Simulation summary

Q: What does ωB97M-V/SMD//B3LYP-D4 give for the second transition state in the aqueous oxidation of the Si-H bond of Si(SiH3)F2-H (a cluster model of silicon) by H2SO5 (3 further explicit waters, etchant at 1 mol/L, its parts already together, multistep oxidation; at this point: H-O forms, Si-H breaks, O-O breaks and H transfer)?
A: The Si-H Wiberg bond order (bond to the leaving group) is 0.59, the intrinsic atomic orbital charge on the central Si is 1.38 e and the intrinsic atomic orbital charge on the leaving H is -0.23 e.

Task: estimate the ωB97M-V/SMD//B3LYP-D4 result for the transition state in the aqueous oxidation of the Si-H bond of Si(GeH3)3-H (a cluster model of SiGe) by H2SO5 (3 further explicit waters, etchant at 1 mol/L, its parts already together, one-step oxidation; at this point: Si-O forms, H-O forms, Si-H breaks, O-O breaks and 2 H transfers) (remark: probably too high, as this functional overestimates saddles with a long O-O bond).
Answer: Si-H Wiberg bond order (bond to the leaving group) 0.67, intrinsic atomic orbital charge on the central Si 0.16 e, intrinsic atomic orbital charge on the leaving H -0.01 e and Si-O Wiberg bond order (forming bond) 0.10

Q: What does ωB97M-V/SMD//B3LYP-D4 give for the second transition state in the aqueous cleavage of the Si-H bond of Si(SiH3)2F-H (a cluster model of silicon) by water (helped by NH3) (3 further explicit waters, etchant at 1 mol/L, associative path; at this point: Si-H breaks and H transfer)?
A: The Si-H Wiberg bond order (bond to the leaving group) is 0.24, the intrinsic atomic orbital charge on the central Si is 1.03 e and the intrinsic atomic orbital charge on the leaving H is -0.28 e.

Task: estimate the ωB97M-V/SMD//B3LYP-D4 result for the second transition state in the aqueous oxidation of the Si-H bond of Si(OSiH3)2(SiH3)-H (a cluster model of silicon's native oxide) by H2O2 with NH3 (3 further explicit waters, etchant at 1 mol/L, its parts already together, multistep oxidation; at this point: H-O forms, Si-H breaks, O-O breaks and H transfer) (remark: probably too high, as this functional overestimates saddles with a long O-O bond).
Answer: Si-H Wiberg bond order (bond to the leaving group) 0.49, intrinsic atomic orbital charge on the central Si 1.31 e and intrinsic atomic orbital charge on the leaving H -0.17 e

Task: estimate the ωB97M-V/SMD//B3LYP-D4 result for the first transition state in the aqueous oxidation of the Si-H bond of Si(OSiH3)2(SiH3)-H (a cluster model of silicon's native oxide) by H2SO5 (3 further explicit waters, etchant at 1 mol/L, its parts already together, multistep oxidation; at this point: Si-O forms and 3 H transfers).
Answer: Si-H Wiberg bond order (bond to the leaving group) 0.88, intrinsic atomic orbital charge on the central Si 1.15 e, intrinsic atomic orbital charge on the leaving H -0.17 e and Si-O Wiberg bond order (forming bond) 0.39

Task: estimate the ωB97M-V/SMD//B3LYP-D4 result for the second transition state in the aqueous oxidation of the Si-H bond of SiH(NH2)2-H (a cluster model of hydrogen-rich nitride or polysilazane) by HO2⁻ (3 further explicit waters, etchant at 1 mol/L, multistep oxidation; at this point: H transfer).
Answer: Si-H Wiberg bond order (bond to the leaving group) 0.84, intrinsic atomic orbital charge on the central Si 1.26 e and intrinsic atomic orbital charge on the leaving H -0.25 e

Task: estimate the ωB97M-V/SMD//B3LYP-D4 result for the second transition state in the aqueous oxidation of the Si-H bond of SiH(GeH3)2-H (a cluster model of SiGe) by H2O2 with HF (3 further explicit waters, etchant at 1 mol/L, its parts already together, multistep oxidation; at this point: H-O forms, Si-H breaks and O-O breaks).
Answer: Si-H Wiberg bond order (bond to the leaving group) 0.71, intrinsic atomic orbital charge on the central Si 0.56 e and intrinsic atomic orbital charge on the leaving H -0.12 e

Task: estimate the ωB97M-V/SMD//B3LYP-D4 result for the intermediate in the aqueous cleavage of the Si-H bond of SiH2(CH3)-H (a cluster model of hydrogen-rich SiC or SiCO) by HF2⁻ (3 further explicit waters, etchant at 1 mol/L, associative path; at this point: adduct).
Answer: Si-H Wiberg bond order (bond to the leaving group) 0.75, intrinsic atomic orbital charge on the central Si 0.90 e, intrinsic atomic orbital charge on the leaving H -0.31 e and Si-F Wiberg bond order (new bond) 0.27

Task: estimate the ωB97M-V/SMD//B3LYP-D4 result for the first intermediate in the aqueous oxidation of the Si-H bond of SiF3-H by H2O2 with F⁻ (3 further explicit waters, etchant at 1 mol/L, its parts already together, multistep oxidation; at this point: adduct).
Answer: Si-H Wiberg bond order (bond to the leaving group) 0.83, intrinsic atomic orbital charge on the central Si 1.79 e, intrinsic atomic orbital charge on the leaving H -0.25 e and Si-O Wiberg bond order (new bond) 0.59

Q: What does ωB97M-V/SMD//B3LYP-D4 give for the first intermediate in the aqueous oxidation of the Si-H bond of Si(SiH3)2(OH)-H (a cluster model of silicon) by peracetic acid with HF (3 further explicit waters, etchant at 1 mol/L, its parts already together, multistep oxidation; at this point: adduct)?
A: The Si-H Wiberg bond order (bond to the leaving group) is 0.90, the intrinsic atomic orbital charge on the central Si is 0.66 e and the intrinsic atomic orbital charge on the leaving H is -0.15 e.

Task: estimate the ωB97M-V/SMD//B3LYP-D4 result for the intermediate in the aqueous oxidation of the Si-H bond of Si(OSiH3)(SiH3)2-H (a cluster model of silicon's native oxide) by ClO⁻ (3 further explicit waters, etchant at 1 mol/L, multistep oxidation; at this point: adduct).
Answer: Si-H Wiberg bond order (bond to the leaving group) 0.89, intrinsic atomic orbital charge on the central Si 0.69 e and intrinsic atomic orbital charge on the leaving H -0.17 e

Task: estimate the ωB97M-V/SMD//B3LYP-D4 result for the third intermediate in the aqueous cleavage of the Si-H bond of SiF3-H by HF2⁻ with NH4⁺ (3 further explicit waters, etchant at 1 mol/L, its parts already together, associative path; at this point: adduct).
Answer: Si-H Wiberg bond order (bond to the leaving group) 0.84, intrinsic atomic orbital charge on the central Si 1.80 e and intrinsic atomic orbital charge on the leaving H -0.23 e